Simulation summary

According to HSE, aluminum-site beryllium adjacent to aluminum-site beryllium (Be_Al–Be_Al) in wurtzite AlN (remark: the host may rearrange around Be_Al–Be_Al(+1)) has a pair binding energy for Be_Al⁰ + Be_Al⁰ + h⁺ ⇌ (Be_Al-Be_Al)⁺¹ (> 0 is attractive) of 1.04 eV. According to HSE, zirconium-site germanium adjacent to fluorine at an interstitial site (Ge_Zr–F_i) in m-ZrO2 (remark: Ge_Zr–F_i can rearrange into a lower defect; F_i can rearrange into a lower defect) has a pair binding energy for EF at midgap (> 0 is attractive) of 0.26 eV and a pair binding energy for EF at the CBM (> 0 is attractive) of -0.02 eV. At the HSE level, germanium-site arsenic adjacent to a vacant germanium site (As_Ge–Va_Ge) in rutile GeO2 (remark: As_Ge–v_Ge(+1) can rearrange into a lower defect; the host may rearrange around As_Ge–v_Ge(+1); As_Ge–v_Ge can rearrange into a lower defect; v_Ge(0) can rearrange into a lower defect; the host may rearrange around v_Ge(0); v_Ge can rearrange into a lower defect) shows a pair binding energy for As_Ge⁺¹ + Va_Ge⁰ ⇌ (As_Ge-Va_Ge)⁺¹ (> 0 is attractive) of 0.41 eV. According to HSE, Lu on Hf's site next to Nb on Hf's site in monoclinic HfO2 [P21/c] has a pair binding energy for Lu_Hf⁰ + Nb_Hf⁺¹ ⇌ (Lu_Hf-Nb_Hf)⁺¹ (> 0 is attractive) of 0.12 eV, a pair binding energy for Lu_Hf⁻¹ + Nb_Hf⁺¹ ⇌ (Lu_Hf-Nb_Hf)⁰ (> 0 is attractive) of 0.33 eV, a pair binding energy for Lu_Hf⁻¹ + Nb_Hf⁰ ⇌ (Lu_Hf-Nb_Hf)⁻¹ (> 0 is attractive) of 0.06 eV and a pair binding energy for Lu_Hf⁻¹ + Nb_Hf⁻¹ ⇌ (Lu_Hf-Nb_Hf)⁻² (> 0 is attractive) of -0.18 eV.